With DFT (PBEsol), we obtain for Sc3In2Al2N7 (R-3m) (remark: doubtful) an average high-frequency dielectric constant of 9.330 and a directionally averaged long-wavelength refractive index of 3.054. With DFT (PBEsol), we obtain for neutral Vac_In (next to 1 N) in In5NAs4 (I-4) (30-atom cell) a computed energy gap between occupied and unoccupied states of 0.000 eV.